At the PBE level, orthorhombic Fe₂Cr₂TiZr (space group Amm2, #38) shows a formation energy of -0.17 eV per atom.
According to PBE, tetragonal AgRbS (space group I4/mmm, #139) has a formation energy of -0.70 eV per atom.